Computed values

K2OHBr [P2_1/m, monoclinic] was studied in DFT (r2SCAN), where its energy above hull equals 3 meV/atom, its cohesive energy equals 3.30 eV/atom and its density equals 2.54 g/cm³.